{"compound": "the Σ3 (112)[1-10] symmetric tilt grain boundary in rock-salt HfN", "method": "LAK + Landauer transport", "remark": "the same calculation in r2SCAN missed its lab check on pure metals' clean boundaries", "ASR (area-specific resistance) [fΩ m²]": 2.21, "average electron reflection coefficient [%]": 71.7, "Landauer G/A [×10¹⁵ S/m²]": 0.3250}
{"compound": "clean (100) surface of TiN", "system": "reaction WF6 → WF5* + F* at a full inhibitor layer of acetylacetone (enol) (bound by Hacac → C5H7O2* + ½ H2; 3.4 per nm²), less one molecule per cell,, 1.78 nm² cell", "method": "optB88-vdW//r²SCAN+rVV10", "remark": "not checked against measurements", "E(adsorbed products) − E(separated reactants) [eV]": -3.32}